DFT results

monoclinic HfO2 (space group P2_1/c, monoclinic), Hf-site Ni (Ni_Hf), charge -2, spin 1, about C1 symmetry, nucleus: O with 3 Hf at 2.08 to 2.20 Å and 1 Ni at 2.30 Å, 2.3 Å from the atom with the most spin by HSE06 → isotropic ¹⁷O hyperfine constant A_iso -9.78 MHz, anisotropic ¹⁷O hyperfine coupling constant b (A∥ = a + 2b) -2.81 MHz, ¹⁷O quadrupolar coupling constant C_Q 0.41 MHz, electric field gradient asymmetry parameter 0.74, site spin magnetisation (Voronoi-cell integration) 0.024 electrons, s-orbital spin population in the atom's PAW sphere 0.002 electrons
pseudomorphic Mo/Fe(100), film thickness 1 ML by r2SCAN+rVV10 → work function 4.58 eV, shortest adlayer–Fe(substrate) interatomic distance, first adlayer 2.52 Å, first-layer Bader charge per atom 0.05 e, unsigned Hirshfeld spin moment per atom in the outermost layer 0.27 Bohr magnetons, d-band center of the top layer relative to the Fermi level -0.16 eV